Simulation summary

At the r²SCAN+rVV10 level, P3O6F3 [R3m] shows a formation energy per atom of -2.33 eV atom⁻¹.

At the PBEsol level, TmTe2 [P4/nmm] shows a formation energy per atom of -1.13 eV atom⁻¹.

According to r²SCAN, CrGa2 [P4/mmm] has a formation energy per atom of -0.06 eV atom⁻¹.

At the r²SCAN+rVV10 level, Sc2Ge2Te5 [P1] shows a formation energy per atom of -0.81 eV atom⁻¹.

At the r²SCAN level, Nb3VN4 [P63/mmc] shows a formation energy per atom of -1.31 eV atom⁻¹.

According to r²SCAN+rVV10, ZrSi2S6 [P-3m1] has a formation energy per atom of -0.94 eV atom⁻¹.

At the r²SCAN level, Pt4Ge5 [Pmn21] shows a formation energy per atom of -0.40 eV atom⁻¹.

At the r²SCAN level, Cu3ZrO4 [P1] shows a formation energy per atom of -1.73 eV atom⁻¹.

According to r²SCAN+U, Li3Fe2O5 [Cc] has a formation energy per atom of -1.88 eV atom⁻¹.

According to r²SCAN, Ba2BiInO6 [Fm-3m] has a formation energy per atom of -2.14 eV atom⁻¹.

At the r²SCAN level, Mg3HfO5 [Pmma] shows a formation energy per atom of -3.20 eV atom⁻¹.

At the r²SCAN level, TiNi5Ge [I4/mmm] shows a formation energy per atom of -0.37 eV atom⁻¹.

According to r²SCAN, Ga2IrO5 [P-1] has a formation energy per atom of -1.52 eV atom⁻¹.

At the r²SCAN level, Sr2LaTaO6 [Pc] shows a formation energy per atom of -3.38 eV atom⁻¹.

According to r²SCAN, Mn3Fe3Si2B [P-62m] has a formation energy per atom of -0.32 eV atom⁻¹.

At the optB86b-vdW level, tetrafluoroethylene [P2_1/c] shows a formation energy per atom of -1.22 eV atom⁻¹.